DFT results

1. hydroxylated α-Al2O3(0001), with 15.3 bridging OH per nm², band of the rock of CH3 bonded to Si (the 2nd highest in wavenumber of 3 such; 2 modes per cell) at the reacting site after the step O-H* + SiMe3(NMe2) → O-SiMe3* + HNMe2, 1.4 nm² cell: rev-vdW-DF2 (remark: such values missed their lab check in r2SCAN+rVV10; the product may have lower forms) harmonic band position averaged over modes with intensities as weights 740 1/cm